First-principles data

[Cu(C₂H₇NO)(H₂O)₂]⁺ cation in water, T-shaped, singlet, ligand bound by 1 amine N, protonated at alcohol O; ligand, in any protonation state: ethanolamine by B3LYP-D4/C-PCM with no outer waters → bond length from Cu to the ligand's amine N 1.953 Å, shortest bond length from Cu to water 1.963 Å, longest bond length from Cu to water 2.408 Å